Calculated properties

Q: What does r²SCAN+rVV10 give for Zn+Mo co-substituted AlN in the zinc blende structure (cation site fractions: Zn 25%, Mo 8.33%) (0 GPa, Al32Zn12Mo4N48 quasirandom supercell, single configuration)?
A: The cell volume normalised by the number of cation sites is 22.02 Å^3.

Q: What does HSE06 give for a substitutional vanadium impurity at the silicon site adjacent to a substitutional scandium impurity at the silicon site in 4H-silicon carbide (4H polytype, charge +1, spin 1/2, on the quasi-cubic site of Si and the quasi-cubic site of Si, about C1 symmetry, nucleus: Si with 4 C at 1.86 to 1.88 Å, 1.86 Å from the atom with the most spin, mean of 2 alike) (remark: the isotropic part lacks core polarization)?
A: The isotropic hyperfine interaction with the ²⁹Si nucleus is 28.6 MHz and the anisotropic HF interaction constant b for ²⁹Si (defined by A∥ = a + 2b) is -0.61 MHz.

Q: What does HSE06 give for an ordinary Ge-Ge bond with 2 additional hydrogen atoms close to the interface between GeO2 and germanium(001), model 2 (distance from interface 1 into the Ge: 0.0 Å) (remark: one site in one model; one charge is only metastable; the passivant doesn't stay bonded at the defect; the defect moves or rebonds away from this site; this method missed its lab check)?
A: The ε(+2/0) − E_VBM, Ge is -0.08 eV and the ε(+1/0) − E_VBM, Ge is -0.26 eV.

Task: estimate the RPBE//rev-vdW-DF2 result for the reaction W(CH3)6* → W(CH3)5* + CH3* on Si-terminated tetragonal WSi2(112) precovered with 14.5 Si per nm² (1.24 nm² cell) (remark: an adsorbed state may be short-lived; the search may have missed a lower arrangement of the layer; the reactant is unbound in this method, so this means little).
Answer: E_a from the adsorbed reactant 0.05 eV

Q: What does r²SCAN+rVV10 give for cation-codoped polar orthorhombic HfO2 containing Sc (3.12% of cation sites) and P (3.12% of cation sites) (0 GPa, Hf30ScPO64 quasirandom supercell, single configuration)?
A: The mean Bader net atomic charge on scandium is 2.13 e, the mean Bader net atomic charge on hafnium is 2.73 e, the mean Bader net atomic charge on phosphorus is 3.83 e and the mean Bader net atomic charge on oxygen is -1.37 e.

Task: estimate the rev-vdW-DF2 result for solid Cr(C6H9)(C5H5)(CO)2 (C6H9 has SMILES C1=CCCC[CH-]1) (molecular crystal, sp. gr. P21/c, Z(primitive) = 4) (remark: this method missed its lab check on differences between like compounds; melting and decomposition are ignored; this method overstates metal-organics' vapor pressures, on average over tenfold; this functional's sublimation energies depend on the pseudopotentials).
Answer: log10 vapour pressure (Pa) at 25 °C -1.7, log10 vapour pressure (Pa) at 50 °C -0.3, log10 vapour pressure (Pa) at 100 °C 1.8, log10 vapour pressure (Pa) at 150 °C 3.5 and temperature for a sublimation pressure of 1 Torr 381 K

Q: What does RPBE//r²SCAN+rVV10 give for the etch step *OH + *OH → *O + H2O(g) (H2O forming from OH and a neighbouring OH; once the site has reacted with 2 HCl) on bare (0001) surface of hexagonal La2O3 (lateral cell size: 1.20 nm²) (remark: not checked against measurements; other bonds change too; the initial surface may have a lower form)?
A: The net energy change of the reaction ending in isolated products is 0.79 eV and the reaction energy with the products still on the surface, before desorption is 0.48 eV.

Q: What does optB88-vdW//rev-vdW-DF2 give for the reaction Rh(CO)2* → Rh(CO)* + CO* on Al/Rh-terminated RhAl(110) precovered with 11.9 Al per nm² (1.01 nm² cell) (remark: this method puts whole depositions too far uphill; the surface itself rearranges)?
A: The reaction energy with each species adsorbed separately is -0.33 eV.

Task: estimate the r²SCAN+rVV10//rev-vdW-DF2 result for the reaction CHOH* → CH* + OH* on Al/Cu-terminated η2-CuAl(001) (axes b < c < a) (remark: the same calculation in rev-vdW-DF2 missed its lab check).
Answer: E_a from the adsorbed reactant 0.27 eV

Q: What does ωB97M-V/SMD//B3LYP-D4 with no outer waters give for [Ag(C3H2O4)(OH)]2− in water (linear, singlet, ligand bound by 1 carboxyl O; ligand, in any protonation state: malonate)?
A: The Ag IAO atomic charge is 0.64 e, the intrinsic atomic orbital charge on the malonate ligand is -1.83 e, the OH ligand charge (IAO) is -0.81 e and the IAO partial charge of the most positively charged hydrogen atom is 0.365 e.

Q: What does HSE06 give for substitutional Ga on the Si site near the interface of Si3N4 on the polar faces of Al0.25Ga0.75N (2.8 Å into the amorphous Si3N4 from interface 2, the N face, (000-1), of Al0.25Ga0.75N against Si3N4, at a site bonded to 4 N) (remark: one site in one model; this method missed its lab check)?
A: The isotropic N-14 hyperfine coupling constant of the atom with the largest spin density, charge state 0 is 25.2 MHz.

Task: estimate the transition-state theory on PBEsol with r²SCAN+rVV10's prefactor result for an individual C atom on the (110) surface of Ag (remark: the same calculation in r2SCAN+rVV10 missed its lab check on barriers; the adatom is metastable, as it's lower once it enters or rearranges the surface).
Answer: Γ_hop per path in the easiest direction at 25 °C 9.6e+08 s⁻¹, Γ_hop per path in the easiest direction at 100 °C 5.5e+09 s⁻¹, Γ_hop per path in the easiest direction at 250 °C 4.1e+10 s⁻¹ and Γ_hop per path in the easiest direction at 400 °C 1.2e+11 s⁻¹

Q: What does PBEsol on r²SCAN geometries give for a PKA on the Sb sublattice of antimony telluride (tetradymite-type (R-3m), 6-fold Te coordination of the PKA, 140 atoms, 0 K, r2SCAN+rVV10 lattice constants, PKA direction [-0.84 1 -0.16 -0.28] in four-index hexagonal notation, 14° from the nearest PKA→neighbour bond vector, passing 0.8 Å from the Te atom 3.1 Å along its path, one run with E_PKA = 10.9 eV) (remark: not checked against measurements)?
A: The stored energy of the relaxed damage is 0.99 eV.

Task: estimate the r2SCAN result for N at the Σ3 (110) twist grain boundary in bcc W (one solute atom per 0.85 nm²) (remark: not checked against measurements).
Answer: E(solute at its most stable site on either fracture surface) − E(solute on an interstitial site in bulk W) -3.49 eV

Q: What does PBEsol give for a 5-atom In cluster on monolayer 1T-HfS2 (lowest form found, unreacted with the surface) (remark: the same calculation in r2SCAN+rVV10 missed its lab check; a larger cell may hold a lower, longer shape)?
A: The energy per atom to break the cluster up completely into isolated adatoms on the surface is -0.20 eV, the binding energy of one atom to the rest of the adsorbed cluster, relative to an isolated adatom (positive if bound) is -0.37 eV, the E_b/n relative to isolated gas-phase atoms (positive = bound) is 2.31 eV and the E_3 + E_2 − E_N (adsorbed clusters, N the total number of atoms) is -0.46 eV.

Q: What does RPBE//rev-vdW-DF2 give for CH3C(CH2)CH3 adsorbed on Al-terminated θ-CuAl2(001) precovered with 2.7 (Cp) per nm² (periodic surface cell of 1.83 square nanometres) (remark: the same calculation in rev-vdW-DF2 missed its lab check on clean surfaces)?
A: The surface binding energy of the adsorbate, E_b (negative if bound) is 0.33 eV.